Computed values

* dehydrated a-SiO2 (strained, exposed Si sites, 1.4 free OH nm⁻²), surface Si atom (bonded to 4 O, and to O of the adsorbate; 1.5 Å below the adsorbate-free surface's top heavy atom) beside intact adsorbed acetic acid, surface coverage 0.69 nm⁻²: r2SCAN on r2SCAN+rVV10 geometries (remark: one small patch, and a learned potential made the glass; the surface is metastable, as it has a lower form; at best metastable, as a reacted form is lower) ground-state Bader charge of Si 3.22 e, final-state partial charge on Si from Bader analysis, including the charge of the core hole 3.32 e
* (0001) face of beta-Si3N4 bearing 6.0 NH2 and 6.0 NH species per square nanometre, F atom (in F5W; bonded to W; F-W 1.92 Å) of the adsorbed product of the step N-H* + WF6 → N-WF5* + HF, surface coverage 0.67 nm⁻²: HSE06 ΔSCF on r2SCAN+rVV10 geometries (remark: not checked against measurements; the product may have lower forms; less sure, as electrons probably drifted into a level that the hole pulls down) F 1s binding energy shift relative to F bonded to W in gas-phase WF6 -6.24 eV
* fluorine-terminated silicon (110) with one Si-F bond per top-layer atom, etch step (*Si)(*SiF)SiF2 + HF(g) → (*SiF)SiF3 + *SiH (HF breaking the Si-Si back bond; once the site has reacted with 1 F2), simulation cell of 1.25 nm²: transition-state theory on HSE06-D3(BJ)//r2SCAN+rVV10 (remark: r2SCAN+rVV10 missed its lab check on barriers) log10 of the reaction rate per free site in s⁻¹ from the gas phase at 1 Torr and 25 °C -16.8, log10 of the reaction rate per free site in s⁻¹ from the gas phase at 1 Torr and 250 °C -8.6, log10 of the reaction rate per free site in s⁻¹ from the gas phase at 1 Torr and 600 °C -4.1, log10 of the forward rate constant (s⁻¹) at 25 °C, starting from the adsorbed reactant -10.5, log10 of the forward rate constant (s⁻¹) at 250 °C, starting from the adsorbed reactant -1.1
* clean RuAl(110), surface Ru atom (bonded to 6 Al and 4 Ru, and to S of the adsorbate; 0.1 Å above the adsorbate-free surface's top heavy atom) beside reacted EtSH (split into C2H5S (on Ru) and H (on Ru)), surface coverage 1.00 nm⁻²: PBEsol ΔSCF on r2SCAN+rVV10 geometries (remark: its lab check passed, but had no case like this; other products may be lower) Ru 3d5/2 core-level shift with respect to the substrate line 0.30 eV